Pt$_{3}$Pd$_{5}$ (space group Cmm2) was studied in GGA-PBE, where its calculated band gap equals 0.00 eV.

Within TPSS, Ag$_{4}$AuNiSn$_{2}$ (space group P-4m2) (lattice parameters set to Ag$_{4}$CuNiSn$_{2}$ values) is found to have a calculated band gap of 0.00 eV.

PbGe$_{3}$Se$_{4}$ (space group Pm) was studied in r2SCAN+rVV10, where its calculated band gap equals 0.93 eV.

WMoSSe$_{3}$ (space group P3m1) (uniaxial strain ∥ [11-20]: +2%) was studied in GW (G₀W₀@LDA) (remark: doubtful), where its calculated band gap equals 0.95 eV.